Calculations on an isolated pair of neutral Ag and Pb atoms (lowest electronic state found, the interaction energy over the bare nuclei's repulsion) with scalar-relativistic r2SCAN (remark: not checked against measurements; lacks spin-orbit coupling, which matters here) yield a φ(r = 2 Å) of 8.59e-05, a φ(r = 2.2 Å) of -1.34e-05 and a φ(r = 2.4 Å) of -6.05e-05.
Calculations on an isolated pair of neutral Li and Au atoms (lowest electronic state found, the interaction energy over the bare nuclei's repulsion) with scalar-relativistic r2SCAN (remark: not checked against measurements) yield a φ(r = 0.4 Å) of 0.0874, a φ(r = 0.45 Å) of 0.0705, a φ(r = 0.5 Å) of 0.0573, a φ(r = 0.6 Å) of 0.0389, a φ(r = 0.7 Å) of 0.0271 and a φ(r = 0.8 Å) of 0.0191.